Task: estimate the r2SCAN+rVV10 with HSE06 band edges result for substitutional Ni on the Ge site (Ni_Ge) in Ag₂HgGeTe₂S₂ [C2] (remark: further charges may be stable).
Answer: transition level above valence band (0/-1) 0.53 eV, transition level below conduction band (0/-1) 0.33 eV, transition level above valence band (-1/-2) 0.86 eV and transition level below conduction band (-1/-2) 0.00 eV

Task: estimate the HSE06 hybrid DFT result for the (130) surface of BaBi2S4 [Cmcm] (ending in BaS over 2 S, from the bulk band edges).
Answer: ionization potential 4.84 eV

Task: estimate the r2SCAN+rVV10 result for Nb₂IrTe₆ [C2/m].
Answer: energy of formation -0.41 eV per atom

Q: What does HSE06 hybrid DFT give for substitutional Y on the Zr site paired with a F interstitial (Y_Zr–Fᵢ) in monoclinic zirconium oxide (remark: Y_Zr–F_i(0) can rearrange into a lower defect; the host may rearrange around Y_Zr–F_i(0); Y_Zr–F_i can rearrange into a lower defect)?
A: The metastable transition level above valence band (0/-1) is 2.10 eV and the metastable transition level below conduction band (0/-1) is 3.11 eV.

Q: What does HSE06 hybrid DFT give for a random alloy of CdₓMg₁₋ₓSe (x = 0.886) [P6₃mc]?
A: The computed band gap is 1.79 eV.

Q: What does HSE06 hybrid DFT give for 6H-perovskite Ba₃CaRu₂O₉ (10-10) (terminated by 2 Ba (out of Ba₂Ru₂) over 2 O, 2 O, 2 Ru (out of Ba₂Ru₂) and 4 O, from the bulk band edges)?
A: The electron affinity is 1.72 eV.

Task: estimate the r2SCAN meta-GGA result for the (10-10) surface of BaPt [P63/mmc] (ending in Ba over 2 Pt).
Answer: tensile surface stress averaged over directions 1.7 N/m

Task: estimate the r2SCAN meta-GGA result for B8 aluminum arsenide (10-10) (terminated by As over 2 Al).
Answer: tensile surface stress averaged over directions -0.7 N/m